Computed values

Formula; Case; Functional; Remark; Result
clean Si(111)-2×2 with adatoms; "band of the Si-Si stretch of SiH2 bonded to two Si (mixed with the Si-Si stretch of SiH3 bonded to Si; motion of the slab's own bonds; one mode per cell) at the reacting site after the step Si2H6(g) → Si2H5* + H* (at an adatom and the nearest rest atom (bare Si and bare Si)), in-plane cell area of 1.5 nm²"; DFT (PBEsol); "not checked against measurements; the product may have lower forms"; IR band intensity per simulation cell (electric field along the surface normal) 1.2 km/mol
α-cristobalite SiO2(101) with 4.9 single silanols per nm²; "band of the bend of OH bonded to Si (mixed with the Si-O stretch of OH bonded to Si; the higher in wavenumber of 2 such; 4 modes per cell) at the reacting site after the step Hf-O-H* + HfCl4 → Hf-O-HfCl3* + HCl (earlier: HfCl4 binds at O-H and loses Cl as HCl, then H2O replaces the grafted group's Cl with OH, releasing HCl (three times)), 1.6 nm² cell"; DFT (PBEsol); "not checked against measurements; the product may have lower forms; rough, from few k-points"; IR band intensity per simulation cell (sum over both field directions parallel to the surface) 490 km/mol